crystal & space group & system & functional & remark & net magnetic moment [μB per atom] \\
\hline
triclinic Ta2CuO6 & P-1, No. 2 & (100) slab, d_slab = 14.6 Å & HSEsol & not the ground state & 0.11 \\
tetragonal AuPt2Fe & P4/mmm, No. 123 & (110) slab, d_slab = 5.9 Å & LDA & - & 0.95 \\
tetragonal MoVO5 & P4/n, No. 85 & - & WC & doubtful & 0.09 \\
tetragonal Fe4MnHf5 & P4/mmm, No. 123 & - & MS1 & - & 0.00 \\
YNp3H8 & Pm-3m & - & HSE06 & doubtful: the cells may be in different spin or electronic states, so their differences needn't come from the stated change & 1.14 \\
monoclinic ReWMo3S9Te & Cm, No. 8 & - & r2SCAN+D3(BJ) & - & 0.04 \\
cubic GaFeMn2 & F-43m, No. 216 & (110) slab, d_slab = 6.0 Å & HISS & - & 2.66 \\
tetragonal MnTiO4 & I-4m2, No. 119 & (100) slab, d_slab = 5.6 Å & HSE06 & - & 0.50 \\